Simulation summary

## interstitial H near the interface of SiO2 on Si(001) under 1.5% biaxial tension, 0.4 Å into the amorphous SiO2 from interface 1, bonded to 1 Si at charge +1, bonded to 1 H at charge -1
HSE06 results
remark: one site in one model; one charge is only metastable; includes a wider rearrangement of the stack; the defect moves or rebonds away from this site; not converged with the cell's size; its depth differs with its charge; this method missed its lab check
Et − Ev (+1/-1), Si: 1.00 eV
thermodynamic transition level (+1/-1), energy below the conduction band minimum of Si: -0.12 eV
defect level (+1/-1) above EV of a-SiO₂: 4.54 eV
(+1/-1) charge transition level below the CBM of amorphous SiO₂: 2.93 eV